reaction CH3CHC* → CH2CHC* + H* on Si-terminated ZrSi2(021) (axes c < a < b) by rev-vdW-DF2 (remark: this method missed its lab check) → reaction barrier measured from the adsorbed reactant 1.03 eV
elementary step Al(CH<sub>3</sub>)<sub>2</sub>F* + * → Al(CH<sub>3</sub>)F* + CH<sub>3</sub>* on Mo(321) by r2SCAN+rVV10//rev-vdW-DF2 (remark: the same calculation in rev-vdW-DF2 missed its lab check) → reaction barrier measured from the adsorbed reactant 0.13 eV, transition-state energy referenced to the vapor-phase reactant -2.71 eV
detachment of CH<sub>2</sub>CHCHCH<sub>2</sub> from surface-bound Rh(CH<sub>2</sub>CHCHCH<sub>2</sub>), with both CH<sub>2</sub>CHCHCH<sub>2</sub> and Rh staying adsorbed, on Rh(111) by rev-vdW-DF2 (remark: this method missed its lab check; the saddle has no imaginary mode on a rigid slab) → reaction barrier measured from the adsorbed reactant 0.41 eV
CH<sub>3</sub>CH_ad → CH<sub>2</sub>CH_ad + H_ad on TiSi<sub>2</sub>(021) (C49 phase, Si termination, axes b > c > a) by RPBE//rev-vdW-DF2 → reaction barrier measured from the adsorbed reactant 0.77 eV